Calculated properties

aqueous conversion of [Sn(SO4)(OH)(H2O)2]⁻ (distorted seesaw, singlet, ligand bound by 1 sulfuryl O) to [Sn(SO4)(OH)(H2O)]⁻ (trigonal pyramidal, singlet, ligand bound by 1 sulfuryl O), balanced by liquid water; ligand, in any protonation state: sulfate by LC-ωPBE-D3(BJ)/SMD//B3LYP-D4 with no outer waters (remark: not checked against measurements) → change in standard Gibbs free energy at 25 °C -13.1 kJ mol⁻¹
aqueous conversion of [Ba(C10H12N2O8)(H2O)2]²⁻ (roughly dodecahedral, singlet, ligand bound by 2 amine N and 4 carboxyl O) to [Ba(C10H12N2O8)]²⁻ (pentagonal pyramidal, singlet, ligand bound by 2 amine N and 4 carboxyl O), balanced by liquid water; ligand, in any protonation state: ethylenediaminetetraacetate by ωB97M-V/SMD//B3LYP-D4 with no outer waters (remark: not checked against measurements) → change in standard Gibbs free energy at 25 °C 5.2 kJ mol⁻¹